DFT results

formula, space group, theory, "resistivity × MFP, worst axis [×10⁻¹⁶ Ω m²]"
RhBi2, P21/c, r²SCAN, 121
Ca3Au3Si, C2/m, r²SCAN, 65.9